First-principles data

When substitutional Be on the In site in bixbyite In2O3 [#206] (In site of point symmetry C2, +3 charge state, Be displaced from the lattice site on relaxation) is calculated with PBEsol, the Be–O distance (4th nearest O among the neighbors of Be and of its original site) is 1.80 Å, the Be–O stretching force constant for the 4th nearest O among the neighbors of Be and of its initial site is 2.3 eV/Å², the Be–O distance (5th nearest O among the neighbors of Be and of its original site) is 2.67 Å, the Be–O stretching force constant for the 5th nearest O among the neighbors of Be and of its initial site is 0.4 eV/Å², the Be–O distance (6th nearest O among the neighbors of Be and of its original site) is 2.69 Å and the Be–O stretching force constant for the 6th nearest O among the neighbors of Be and of its initial site is 0.5 eV/Å².